DFT results

crystal; symmetry; case; method; energy of the lowest unoccupied d state above the CBM (G0W0 from r2SCAN) [eV]
ZnNiRuO4; Imma, no. 74; start: r²SCAN; spin-polarised G₀W₀@r2SCAN; 0.00
Cu2In2O5; P21212, no. 18; start: r²SCAN; spin-polarised G₀W₀@r2SCAN; 0.69
kieserite-type FeSO4·H2O; -; start: r²SCAN; spin-polarised G₀W₀@r2SCAN; 0.00
rhombohedral perovskite LaCuO3; -; start: r²SCAN; spin-polarised G₀W₀@r2SCAN; 0.00
Sr2BiFeO6; P21/m, no. 11; -; spin-polarised G₀W₀@r2SCAN; 0.70
CaV2TcO8; C2/m, no. 12; start: r²SCAN; spin-polarised G₀W₀@r2SCAN; 0.00